First-principles data

Ba2GaSnP in P21/m, monoclinic, electron carriers; r2SCAN+SOC (remark: The undoped crystal's own electrons and holes change the coefficient by 10 μV/K or more up to 10¹⁹ per cm³ at 300 K, up to 10²⁰ at 600 K and up to 10²⁰ at 900 K, and the second set's often at heavier doping and lower temperature too. Those values, of which some even have their sign reversed, hang on the gap, and on giving electrons and holes the same relaxation time. r2SCAN usually makes a gap too narrow. HSE06 gives these bands a gap of 0.25 eV); Seebeck coefficient at 600 K (doping 1e+18 per cm³): 33 μV/K; Seebeck coefficient at 600 K (doping 1e+19 per cm³): 12 μV/K; Seebeck coefficient at 600 K (doping 1e+20 per cm³): -133 μV/K; Seebeck coefficient at 600 K (doping 1e+21 per cm³): -68 μV/K
AgBi3O2(PO4)2 in P1, triclinic, p-type carriers; HSE06+SOC; Seebeck coefficient at 600 K (doping 1e+18 per cm³): 734 μV/K; Seebeck coefficient at 600 K (doping 1e+19 per cm³): 535 μV/K; Seebeck coefficient at 600 K (doping 1e+20 per cm³): 337 μV/K; Seebeck coefficient at 600 K (doping 1e+21 per cm³): 143 μV/K
Ca2GaNbO6 in C2/m, monoclinic, p-type carriers; HSE06+SOC; Seebeck coefficient at 600 K (doping 1e+18 per cm³): 727 μV/K; Seebeck coefficient at 600 K (doping 1e+19 per cm³): 529 μV/K; Seebeck coefficient at 600 K (doping 1e+20 per cm³): 333 μV/K; Seebeck coefficient at 600 K (doping 1e+21 per cm³): 158 μV/K
CaHfSiO5 in C2/c, monoclinic, p-type carriers; HSE06+SOC; Seebeck coefficient at 600 K (doping 1e+18 per cm³): 775 μV/K; Seebeck coefficient at 600 K (doping 1e+19 per cm³): 576 μV/K; Seebeck coefficient at 600 K (doping 1e+20 per cm³): 378 μV/K; Seebeck coefficient at 600 K (doping 1e+21 per cm³): 179 μV/K
Ga2SnSe4 in Cccm, orthorhombic, p-type carriers; r2SCAN+SOC; Seebeck coefficient at 600 K (doping 1e+18 per cm³): 570 μV/K; Seebeck coefficient at 600 K (doping 1e+19 per cm³): 374 μV/K; Seebeck coefficient at 600 K (doping 1e+20 per cm³): 196 μV/K; Seebeck coefficient at 600 K (doping 1e+21 per cm³): 62 μV/K
CsH2PO4 in P21, monoclinic, electron carriers; r2SCAN+SOC; Seebeck coefficient at 600 K (doping 1e+18 per cm³): -488 μV/K; Seebeck coefficient at 600 K (doping 1e+19 per cm³): -293 μV/K; Seebeck coefficient at 600 K (doping 1e+20 per cm³): -120 μV/K
Ag2Cr2O7 in P-1, triclinic, p-type carriers; HSE06+SOC; Seebeck coefficient at 600 K (doping 1e+18 per cm³): 767 μV/K; Seebeck coefficient at 600 K (doping 1e+19 per cm³): 569 μV/K; Seebeck coefficient at 600 K (doping 1e+20 per cm³): 370 μV/K; Seebeck coefficient at 600 K (doping 1e+21 per cm³): 173 μV/K
SrLaAuS3 in Cmcm, orthorhombic, electron carriers; HSE06+SOC; Seebeck coefficient at 600 K (doping 1e+18 per cm³): -528 μV/K; Seebeck coefficient at 600 K (doping 1e+19 per cm³): -339 μV/K; Seebeck coefficient at 600 K (doping 1e+20 per cm³): -186 μV/K; Seebeck coefficient at 600 K (doping 1e+21 per cm³): -73 μV/K